| compound | symmetry | method | bulk modulus [GPa] |
|---|---|---|---|
| Fr3TeS | P-6, hexagonal | PBEsol | 14 |